compound; symmetry; functional; bulk modulus [GPa]
P4O9; P21/m; r²SCAN+rVV10; 42
BaGeIrO₆; P3̄1c; r2SCAN; 106
ZrWOs; Imma; r2SCAN; 250
Fe₅Al₄; I4/mmm; r2SCAN; 137
MgMoO₃; Cc; r²SCAN+U; 189
TiMoC2; R-3m; r2SCAN; 310
V₂Tc₈Mn₆Ru₈AlSi₇; Fm3̄m; r2SCAN; 258
Bi₂Sn₃Te₃; Pm3̄m; r²SCAN+rVV10; 51